Simulation summary

With r²SCAN, we obtain for hexagonal Zr2NiSbP in P6_3/mmc a density of 7.097 g/cm³, a mean distance to the nearest neighbour of 2.593 Å, a lattice constant a of 3.840 Å, a lattice constant c of 14.43 Å and a mean distance from the Sb site to its 6 nearest neighbours of 2.906 Å.

Calculations on cubic WRhCoCu in F-43m with HSE06 yield a formation energy of 0.03 eV/atom.

With r²SCAN, we obtain for Lu2YAlO6 in R-3 a volume of 12.3 Å³/atom.

Calculations on orthorhombic WPtGe in Pnma with r2SCAN+SOC (remark: doubtful: the cell's symmetry or starting geometry may have kept it from a lower structure) yield a density of states within about 0.4 eV of the Fermi level of 0.558 states/eV per atom.